Simulation summary

1. alpha-cristobalite SiO2 (101) surface, single silanol coverage 4.9 /nm², reaction O-SiMe3* + H → O-SiMe2(CH2)* + H2 (hydrogen abstraction by a radical; following O-H* + SiMe3(NMe2) → O-SiMe3* + HNMe2; the grafted Si is bonded to one O of the surface), A = 1.63 nm² per surface cell: ωB97M-V//r²SCAN+rVV10 with a CCSD(T) cluster correction (remark: not checked against measurements) activation energy from the adsorbed state 0.49 eV, E_TS − E(separated reactants) 0.50 eV, energy barrier of the reverse surface reaction, from adsorbed products 0.63 eV, E_a,overall incl. desorption (largest energy increase from any state to a later one) 0.50 eV
2. H-covered Ge(001)-2×1, with its top layer of Si, reaction H* + H* → H2(g) (recombinative desorption) with one atom from each of two neighbouring top atoms that aren't dimerised (SiH-H and SiH-H), A = 2.56 nm² per surface cell: ωB97M-V//r²SCAN+rVV10 (remark: r2SCAN+rVV10 missed its lab check on barriers; a lower path may exist) activation energy 3.14 eV, energy barrier of the reverse surface reaction, from adsorbed products 2.75 eV